Calculated properties

Ti5Al11 (space group P4mm), neutral Al vacancy (site 5 of 7), 32-atom cell
functional: TM
DOS near EF (about ±0.4 eV): 0.510 states/eV per atom

InNiSn (space group F-43m, cubic), neutral Sn_In defect, 24 atoms per supercell
functional: HSE
DOS near EF (about ±0.4 eV): 0.295 states/eV per atom

LaPdAs (space group Cmcm)
functional: r²SCAN
remark: doubtful: the average over energy may be far from the value at the Fermi level itself, and can even change the other way
DOS near EF (about ±0.4 eV): 0.425 states/eV per atom

AlB2-type NbB2 (space group P6/mmm, hexagonal), Au_Nb defect, on 1 of 8 sublattice sites
functional: optPBE-vdW
DOS near EF (about ±0.4 eV): 0.349 states/eV per atom

ScFe2CP (space group Cmcm, orthorhombic), Mn_Sc defect, on 1 of 6 sublattice sites
functional: r²SCAN
remark: doubtful: the cells may be in different spin or electronic states, so their differences needn't come from the stated change
DOS near EF (about ±0.4 eV): 0.488 states/eV per atom
electron spin polarization in an energy window around EF: -4.37 %
cell spin magnetic moment: 4.272 μ_B

Ag2InSnTe4 (space group I-42m, tetragonal)
functional: GGA-PBEsol
DOS near EF (about ±0.4 eV): 0.275 states/eV per atom

BaPd5Au7 (space group C2, monoclinic)
functional: r2SCAN+SOC
DOS near EF (about ±0.4 eV): 0.470 states/eV per atom

AuCu4Ag2In2 (space group C2/m, monoclinic)
functional: r2SCAN+SOC
DOS near EF (about ±0.4 eV): 0.260 states/eV per atom

Hf2Nb2TiC5 (space group R3m, rhombohedral)
functional: r2SCAN+SOC
DOS near EF (about ±0.4 eV): 0.272 states/eV per atom

SnAsTe3, nanosheet
functional: r2SCAN+SOC
DOS near EF (about ±0.4 eV): 0.420 states/eV per atom

MgLa2Al7 (space group P-4m2, tetragonal), Ga_Al defect (site 1 of 5), on 1 of 28 sublattice sites
functional: optB88-vdW
DOS near EF (about ±0.4 eV): 0.440 states/eV per atom

Ag (space group Cmcm)
functional: AM05
DOS near EF (about ±0.4 eV): 0.270 states/eV per atom

Ru5Rh (space group C2/m, monoclinic), neutral v_Rh defect, 36 atoms per supercell
functional: GGA-PBEsol
DOS near EF (about ±0.4 eV): 0.910 states/eV per atom

AuCu5 (space group P-62m)
functional: HSE
DOS near EF (about ±0.4 eV): 0.244 states/eV per atom

NbV2Sn2S10 (space group P-3m1)
functional: r²SCAN
DOS near EF (about ±0.4 eV): 0.399 states/eV per atom
electron spin polarization in an energy window around EF: 67.63 %
highest spin magnetic moment among all atomic sites: 1.266 μ_B

WCr3 (space group Fm-3m, cubic), neutral v_Cr defect (next to 8 Cr), 32 atoms per supercell
functional: HSE
remark: doubtful
DOS near EF (about ±0.4 eV): 0.509 states/eV per atom